Computed values

HSE06-D3(BJ)//r²SCAN+rVV10 predicts that the reaction Co* + 2 Cl* + 2 H(Me2amd)(g) → Co(Me2amd)2(g) + 2 HCl(g) (Me2amd = N,N'-dimethylacetamidinate) at the added Co atom (originally bonded to 4 Cl) on CoCl2 (10-14) with one CoCl2 unit added (1.49 nm² surface cell) (remark: r2SCAN+rVV10 missed its lab check on which materials etch; another spin state is close in energy) has an overall reaction energy per atom removed of 2.38 eV. HSE06-D3(BJ)//r²SCAN+rVV10 predicts that the reaction Al* + 3 F* + HBr(g) → Al vacancy + AlF2Br(g) + HF(g) at a top Al atom (originally bonded to 3 O and 3 F) on fluorinated alpha-Al2O3(0001), 15.3 F/nm² (1.37 nm² surface cell) (remark: r2SCAN+rVV10 missed its lab check on which materials etch) has an overall reaction energy per atom removed of 4.74 eV. rev-vdW-DF2//r²SCAN+rVV10 gives the reaction Hf* + 4 F* + CH4(g) → Hf vacancy + HfF3(CH3)(g) + HF(g) at a top Hf atom (originally bonded to 5 F and 1 O) on amorphous HfO2 with 6.7×10¹⁴ F atoms/cm² (1.19 nm² surface cell) (remark: r2SCAN+rVV10 missed its lab check on which materials etch; one patch of a glass that a learned potential made; the surface is metastable, as it has a lower form) an overall reaction energy per atom removed of 5.61 eV. r²SCAN+rVV10 gives the reaction Al* + 3 F* + CH4(g) → Al vacancy + AlF2(CH3)(g) + HF(g) at a top Al atom (originally bonded to 4 F and 2 O) on amorphous form of AlOF (rebuilt surface geometry, in-plane cell area 1.39 nm²) (remark: this method missed its lab check on which materials etch; one site of one small amorphous model) an overall reaction energy per atom removed of 7.35 eV. ωB97M-V//r²SCAN+rVV10 predicts that the reaction Al* + 3 F* + 3 SiH4(g) → Al vacancy + AlH3(g) + 3 SiH3F(g) at a top Al atom (originally bonded to 5 F) on α-AlF3(11-20) (1.39 nm² cell) (remark: r2SCAN+rVV10 missed its lab check on which materials etch) has an overall reaction energy per atom removed of 5.80 eV. HSE06-D3(BJ)//r²SCAN+rVV10 predicts that the etch reaction ScF3(s) + TMEDA(g) → ScF3(TMEDA)(g) (TMEDA = tetramethylethylenediamine) of crystalline ScF3 (Pm-3m) (remark: only r2SCAN+rVV10 has a lab check's verdict) has an overall reaction energy per atom removed of 1.44 eV. r²SCAN+rVV10 predicts that the reaction Ga* + 3 F* + 3 Sn(acac)2(g) → Ga vacancy + Ga(acac)3(g) + 3 SnF(acac)(g) at a top Ga atom (originally bonded to 5 F) on GaF3(01-12) at its fivefold site (2.01 nm² cell) (remark: this method missed its lab check on which materials etch) has an overall reaction energy per atom removed of 2.79 eV. RPBE//r²SCAN+rVV10 gives the reaction Ni* + 2 Cl* + 2 NH3(g) → NiCl2(NH3)2(g) at the added Ni atom (originally bonded to 4 Cl) on NiCl2 (10-14) with one NiCl2 unit added (1.44 nm² surface cell) (remark: not checked against measurements; another spin state is close in energy; its electronic state is in doubt) an overall reaction energy per atom removed of -1.62 eV. rev-vdW-DF2//r²SCAN+rVV10 gives the reaction Ir* + 2 HCOOH(g) → Ir(HCOO)2(g) + H2(g) at the added Ir atom (originally bonded to 3 Ir) on Ir(111) (one adatom) (1.59 nm² surface cell) (remark: not checked against measurements; its electronic state is in doubt) an overall reaction energy per atom removed of 2.09 eV. r²SCAN+rVV10 predicts that the reaction Rh* + 2 HCl(g) + 2 CO(g) → RhCl2(CO)2(g) + H2(g) at the added Rh atom (originally bonded to 3 Rh) on Rh(111) (one adatom) (1.55 nm² surface cell) (remark: not checked against measurements; r2SCAN+rVV10's magnetism here may be an artefact) has an overall reaction energy per atom removed of -2.09 eV. RPBE//r²SCAN+rVV10 gives the reaction Co* + HCOOH(g) → Co(HCOO)(g) + 0.5 H2(g) at the added Co atom (originally bonded to 3 Co) on Co(0001) (one adatom) (1.31 nm² surface cell) (remark: not checked against measurements) an overall reaction energy per atom removed of 2.49 eV. rev-vdW-DF2//r²SCAN+rVV10 predicts that the reaction Ga* + 3 F* + Zn(C2H5)2(g) → Ga vacancy + GaF2(C2H5)(g) + ZnF(C2H5)(g) at a top Ga atom (originally bonded to 3 F and 2 O) on F-terminated β-Ga2O3(010) (11.6 F/nm²) (1.37 nm² surface cell) (remark: r2SCAN+rVV10 missed its lab check on which materials etch; the surface is metastable, as it has a lower form) has an overall reaction energy per atom removed of 3.21 eV. rev-vdW-DF2//r²SCAN+rVV10 gives the reaction Cd* + 2 F* + 2 Al(CH3)3(g) → Cd vacancy + Cd(CH3)2(g) + 2 AlF(CH3)2(g) at a top Cd atom (originally bonded to 7 F) on CdF2(111) slab (1.50 nm² surface cell) (remark: r2SCAN+rVV10 missed its lab check on which materials etch) an overall reaction energy per atom removed of 0.94 eV. RPBE//r²SCAN+rVV10 predicts that the reaction Zn* + 2 Cl* + 2 CH3OH(g) → Zn vacancy + Zn(OCH3)2(g) + 2 HCl(g) at a top Zn atom (originally bonded to 4 Cl) on δ-ZnCl2 (100) slab (1.82 nm² surface cell) (remark: r2SCAN+rVV10 missed its lab check on which materials etch) has an overall reaction energy per atom removed of 3.22 eV. ωB97M-V//r²SCAN+rVV10 predicts that the reaction Hf* + 4 F* + 2 HCOOH(g) → Hf vacancy + HfF2(HCOO)2(g) + 2 HF(g) at a top Hf atom (originally bonded to 6 F) on HfF4(100) slab (1.52 nm² surface cell) (remark: r2SCAN+rVV10 missed its lab check on which materials etch) has an overall reaction energy per atom removed of 3.90 eV. RPBE//r²SCAN+rVV10 predicts that the reaction Mg* + 2 Cl* + NH3(g) → Mg vacancy + MgCl(NH2)(g) + HCl(g) at a top Mg atom (originally bonded to 5 Cl) on MgCl2(10-14) (1.56 nm² cell) (remark: r2SCAN+rVV10 missed its lab check on which materials etch) has an overall reaction energy per atom removed of 3.44 eV. ωB97M-V//r²SCAN+rVV10 predicts that the reaction In* + 3 F* + CH4(g) → In vacancy + InF2(CH3)(g) + HF(g) at a top In atom (originally bonded to 6 F) on InF3(01-12) (1.17 nm² cell) (remark: r2SCAN+rVV10 missed its lab check on which materials etch) has an overall reaction energy per atom removed of 5.23 eV. rev-vdW-DF2//r²SCAN+rVV10 predicts that the reaction Zn* + 2 F* + H2(g) → Zn vacancy + ZnHF(g) + HF(g) at a top Zn atom (originally bonded to 5 F) on ZnF2(110) slab (1.65 nm² surface cell) (remark: r2SCAN+rVV10 missed its lab check on which materials etch) has an overall reaction energy per atom removed of 3.31 eV. rev-vdW-DF2//r²SCAN+rVV10 predicts that the etch reaction PbF2(s) + 2 Hhfac(g) → Pb(hfac)2(g) + 2 HF(g) of crystalline PbF2 (Fm-3m) (remark: only r2SCAN+rVV10 has a lab check's verdict) has an overall reaction energy per atom removed of 1.66 eV. r²SCAN+rVV10 predicts that the reaction Hf* + 4 F* + C2H6(g) → Hf vacancy + HfF3(C2H5)(g) + HF(g) at a top Hf atom (originally bonded to 6 F) on HfF4(100) slab (1.52 nm² surface cell) (remark: this method missed its lab check on which materials etch) has an overall reaction energy per atom removed of 5.99 eV. rev-vdW-DF2//r²SCAN+rVV10 predicts that the etch reaction Cu(s) + CH3COOH(g) → Cu(CH3COO)(g) + 0.5 H2(g) of Cu(s) (Fm-3m) (remark: only r2SCAN+rVV10 has a lab check's verdict) has an overall reaction energy per atom removed of 2.81 eV. RPBE//r²SCAN+rVV10 gives the reaction Mg* + 2 H(Me2amd)(g) → Mg vacancy holding 2 H + Mg(Me2amd)2(g) (Me2amd = N,N'-dimethylacetamidinate) at a top Mg atom (originally bonded to 5 O) on clean MgO(100) slab (1.41 nm² surface cell) (remark: r2SCAN+rVV10 missed its lab check on which materials etch) an overall reaction energy per atom removed of 1.59 eV. rev-vdW-DF2//r²SCAN+rVV10 predicts that the etch reaction Ru(s) + 2 HCl(g) + PMe3(g) → RuCl2(PMe3)(g) + H2(g) of bulk Ru (P63/mmc) (remark: only r2SCAN+rVV10 has a lab check's verdict; another spin state is close in energy) has an overall reaction energy per atom removed of 1.27 eV. RPBE//r²SCAN+rVV10 gives the reaction In* + 3 F* + 2 Sn(acac)2(g) → In vacancy + InF(acac)2(g) + 2 SnF(acac)(g) at a top In atom (originally bonded to 3 O and 3 F) on F-terminated bixbyite In2O3(111) (3.4 F nm⁻²) (1.78 nm² surface cell) (remark: r2SCAN+rVV10 missed its lab check on which materials etch) an overall reaction energy per atom removed of 2.06 eV.